* amorphous InGaZnO4 of low density (4.75 g/cm³), Ga atom (bonded to 4 O; 3.45 Å from the defect) at interstitial H (charge -1; as H on metal; nearest metals Ga at 1.6 Å, In at 2.9 Å, Zn at 2.9 Å, In at 3.1 Å and Zn at 3.1 Å): r2SCAN (remark: not checked against measurements; a learned potential made the glass; the structure isn't a minimum in HSE06; usually not the lowest form at this charge; includes a lasting rearrangement of the glass; without the cell's charged background, about 0.2 eV higher per unit of positive charge; with the core hole its sign may differ) initial-state Ga 1s binding energy relative to the average for gallium in the defect-free film 0.04 eV, initial-state Ga 1s core-level shift (CLS) from the same atom's binding energy in the pristine structure -0.23 eV